When an In atom (bonded to 6 O; 3.36 Å from the defect) (the higher in coupling of 2 such) at an O vacancy holding two H (charge 0; as two H on metals; the missing O was bonded to 2 Ga and 1 Zn; nearest metals Ga at 1.9 Å, Zn at 2.1 Å, Ga at 2.2 Å, In at 3.4 Å and Ga at 3.7 Å) in low-density non-crystalline InGaZnO4 (mass density 5.24 g/cm³) is calculated with HSE06 on r2SCAN geometries (remark: such values missed their lab check, which had only other elements; a learned potential made the glass), the C_Q (e²qQ/h) of ¹¹⁵In is -277 MHz.
We ran ωB97M-V without VV10//ωB97X-D3(BJ) on gaseous Zn(allyl)Me (name: (allyl)(methyl)zinc) and found that its electric dipole moment is 0.92 D.